Computed values

Formula	Case	Method	Remark	Average initial-state O 1s BE shift vs. the same atoms in the defect-free cell [eV]
amorphous InGaZnO4 of low density (5.53 g/cm³)	10 O atoms (those within 4 Å of the defect) at an O vacancy (charge +2; the missing O was bonded to 2 In and 2 Ga; nearest metals In at 2.3 Å, Ga at 2.5 Å, In at 2.6 Å, Ga at 3.0 Å and Ga at 3.3 Å)	r²SCAN	not checked against measurements; a learned potential made the glass; without the cell's charged background, about 0.2 eV higher per unit of positive charge	0.20